{"formula": "wurtzite ZnS", "sg": "P6_3mc", "case": "Li(Zn)", "measured": "ZnS (phase not stated): defect level above the valence band = 150 meV (for Li, acceptor)", "xc": "DFT-HSE06", "remark": "further charges may be stable", "ε(1+/0) − E_v [eV]": 0.12, "donor ionization energy (1+/0) [eV]": 3.32, "acceptor ionization energy (0/1-) [eV]": 0.16, "E_c − ε(0/1-) [eV]": 3.28}
{"formula": "GdTi0.125Sc0.875O3", "sg": "Pnma", "case": "randomly substituted solid solution", "xc": "r²SCAN+U", "ΔE_f [eV per atom]": -3.85}
{"formula": "Mn3AlC", "sg": "Pm-3m", "case": "(111) slab, C termination above Mn3Al", "xc": "DFT-r2SCAN", "E_vac − E_F [eV]": 5.06}
{"formula": "V3Au2", "sg": "I4/mmm", "case": "(001) surface, ending in Au over V", "xc": "DFT-r2SCAN", "mean in-plane tensile surface stress [N/m]": 1.7}
{"formula": "Ba6SbTe2Br3", "sg": "C2/m", "xc": "r²SCAN+rVV10", "cell volume per atom [Å³ per atom]": 39.6}
{"formula": "Ca4Ru2O9", "sg": "P2_1/c", "case": "(10-1) slab, 3 O termination above CaRu2 and, on the other side, O termination above Ca3O", "xc": "DFT-r2SCAN", "mean surface energy γ [J m⁻²]": 1.22, "filled surface-state position with respect to the VB maximum [eV]": 0.57, "energy of the lowest unoccupied surface state below the CBM [eV]": 0.14, "mean surface stress (f_xx + f_yy)/2 (tension positive) [N/m]": 0.4}
{"formula": "Li2MgIr", "sg": "P-43m", "case": "(110) slab, Li termination above Li2Mg2Ir2 and, on the other side, Li4Mg2Ir2 termination above Li", "xc": "DFT-r2SCAN", "mean surface energy γ [J m⁻²]": 1.10, "mean surface stress (f_xx + f_yy)/2 (tension positive) [N/m]": 0.4}
{"formula": "Cu2InO4", "sg": "I4_1/a", "case": "(101) slab, O termination above O and 3 Cu, from the bulk band edges", "xc": "DFT-r2SCAN", "CBM depth below vacuum [eV]": 6.41}
{"formula": "CuNb13O33", "sg": "C2/m", "case": "Cl(O), lattice site 4i, frac. coords [0.2, 0, 0.53]", "xc": "DFT-HSE06", "remark": "By its imaginary polar vibration the perfect crystal would distort at 0 K, and these numbers are for the undistorted form", "ε(1+/0) − E_v [eV]": 1.97, "donor ionization energy (1+/0) [eV]": 0.00}
{"formula": "rock salt ZrN", "case": "neutral V(Zr), Zr-rich limit", "xc": "DFT-r2SCAN", "formation energy [eV]": 2.55}
{"formula": "alpha-GeTe", "sg": "R3m", "case": "V(Te)", "xc": "r²SCAN+rVV10 with HSE06 band edges", "emission FWHM at 300 K for hole capture in charge state +1 [eV]": 0.19}
{"formula": "PbIn2S4", "sg": "Pnma", "case": "(100) slab, Pb termination above S", "xc": "DFT-r2SCAN", "mean in-plane tensile surface stress [N/m]": 0.5}
{"formula": "SrAl2S4", "sg": "Fddd", "case": "Sr vacancy, site 8b at 0.12 0.12 0.62", "xc": "r²SCAN with HSE06 band edges", "remark": "further charges may be stable", "ZPL position for electron capture by a center of charge -1 [eV]": 3.43, "relaxation energy for electron capture in charge state -1 [eV]": 0.60, "average vibrational quantum for electron capture by a centre of charge -1 [meV]": 40, "lower-bound Huang-Rhys factor for capture of an electron by the defect with charge -1": 15.0, "classical barrier for electron capture by multiphonon emission at a center of charge -1 [eV]": 3.34, "PL peak position for radiative electron capture by the -1 charge state [eV]": 2.83}
{"formula": "C4H14MnN8O6", "sg": "P-1", "case": "(121) slab, O termination above H", "xc": "r²SCAN+rVV10", "mean in-plane tensile surface stress [N/m]": 0.5}
{"formula": "Mg2GaSbN4", "sg": "Pmn2_1", "case": "(010) slab, Mg2N2 termination above GaSbN2, from the bulk band edges", "xc": "DFT-r2SCAN", "CBM depth below vacuum [eV]": 3.19}
{"formula": "Pd5AgP", "sg": "P4/mmm", "case": "(101) surface, ending in Pd over Pd and AgP", "xc": "DFT-r2SCAN", "E_vac − E_F [eV]": 4.54}
{"formula": "CsOH", "sg": "Pnma", "case": "Sr(Cs), growth conditions most conducive to defect formation", "xc": "r²SCAN with HSE06 band edges", "formation energy (E_F = E_g/2) [eV]": 0.26}
{"formula": "Nb3Cr3N", "sg": "Fd-3m", "case": "(110) slab, 2 Nb termination above CrN and, on the other side, Cr termination above Nb2Cr3N", "xc": "DFT-r2SCAN", "mean surface energy γ [J m⁻²]": 2.58, "mean surface stress (f_xx + f_yy)/2 (tension positive) [N/m]": 0.8}
{"formula": "MnTiO4", "sg": "P2_1/c", "case": "(10-1) slab, 2 O termination above MnTi, from the bulk band edges", "xc": "r²SCAN+U", "CBM depth below vacuum [eV]": 6.38}
{"formula": "Mg2Ir2Ge", "sg": "Immm", "case": "(011) slab, a half-occupied layer of Ge termination above Ir", "xc": "DFT-r2SCAN", "out-of-plane displacement of outer germanium atoms (positive away from the slab centre) [Å]": -0.18}
{"formula": "ZrSiO4", "sg": "I4_1/amd", "case": "Y(Zr)-P(Si)", "xc": "DFT-HSE06", "total spin moment for q = +1 [μ_B]": 1, "total spin moment for q = 0 [μ_B]": 0, "total spin moment for q = -2 [μ_B]": 0}
{"formula": "NdBi2O4I", "sg": "P4/mmm", "case": "Nd on Bi's site, in the growth that favours it most", "xc": "r²SCAN with HSE06 band edges", "remark": "Its formation energy is below zero at every Fermi level, so either the crystal takes up this defect in bulk, or a competing phase that would limit it isn't listed", "formation energy (E_F = E_g/2) [eV]": -0.14}
{"formula": "SiTe2", "sg": "I-42d", "case": "(001) slab, a half-occupied layer of Te termination above Si", "xc": "r²SCAN+rVV10", "filled surface-state position with respect to the VB maximum [eV]": 0.11, "mean in-plane tensile surface stress [N/m]": 0.1}
{"formula": "Al4CON2", "sg": "I-42m", "case": "(110) slab, Al2CO termination above Al2N2, from the bulk band edges", "xc": "DFT-r2SCAN", "ionization potential (IP) [eV]": 5.92}